Q: What does PET-MAD-S 1.6 (machine-learned potential) give for a neutral Sn-on-Cd antisite in ilmenite CdSnO3 (R-3) (40-atom cell, from the pure elements)?
A: The formation energy is 0.8 eV.

Task: estimate the GGA-PBEsol result for a neutral P interstitial in WP2 (C2/m) (36-atom cell, W-rich).
Answer: formation energy 4.9 eV

Task: estimate the mBEEF result for neutral Sn on the Ge site (site 5 of 7) in tin germanide (SnGe$_{11}$) (Pmm2) (24-atom cell, Ge-rich growth conditions) (remark: doubtful: it includes the strain energy of another functional's geometry).
Answer: formation energy -0.1 eV

Q: What does optB88-vdW give for a neutral Rb vacancy in RbMg4Sb3 (R-3m) (32-atom cell, from the pure elements) (remark: doubtful: it includes the strain energy of another functional's geometry)?
A: The formation energy is 2.5 eV.

Q: What does PET-MAD-S 1.6 (machine-learned potential) give for a neutral Cu vacancy (site 1 of 3) in Sr$_{2}$Cu$_{4}$GaSn$_{3}$ intermetallic (P-4m2) (vs. pure elements, 30 atoms/cell)?
A: The formation energy is 0.4 eV.

Task: estimate the r²SCAN result for a neutral Sc vacancy (site 4 of 5) in Sc$_{12}$GaAl$_{3}$ intermetallic (P4/mmm) (vs. pure elements, 32 atoms/cell).
Answer: formation energy 1.3 eV

Task: estimate the PET-MAD-S 1.6 (machine-learned potential) result for a neutral C vacancy (next to 3 Nb and 3 Ti) in titanium niobium aluminum carbide (Ti$_{3}$Nb$_{2}$Al$_{2}$C$_{3}$) (R-3m) (vs. pure elements, 40 atoms/cell).
Answer: formation energy 2.2 eV

Task: estimate the HSE result for a neutral Al interstitial in MgPtAl intermetallic (Pnma) (vs. pure elements, 24 atoms/cell) (remark: doubtful: it includes the strain energy of another functional's geometry).
Answer: formation energy 1.7 eV

Task: estimate the r²SCAN result for a neutral Mg vacancy (next to 2 Ba, 9 Mg and 1 Zn) in BaMg$_{11}$Zn intermetallic (P-1) (vs. pure elements, 26 atoms/cell).
Answer: formation energy 1.0 eV

Task: estimate the BEEF-vdW result for a neutral Pd vacancy (11-fold site) in strontium palladium silicide (SrPd$_{6}$Si$_{4}$) (P-6m2) (vs. pure elements, 33 atoms/cell) (remark: doubtful: it includes the strain energy of another functional's geometry).
Answer: formation energy 1.8 eV

Q: What does MACE-MPA-0 (machine-learned potential) give for neutral Ge on the Sn site (site 3 of 3) in Ge1 O8 Sn3 (Cm) (vs. pure elements, 36 atoms/cell)?
A: The formation energy is 0.3 eV.

Q: What does r²SCAN+D3(BJ)-ATM+SOC give for a neutral Ga vacancy (site 1 of 2) in Al4 As7 Ga4 P1 (R3) (vs. pure elements, 32 atoms/cell) (remark: doubtful: it includes the strain energy of another functional's geometry)?
A: The formation energy is 3.4 eV.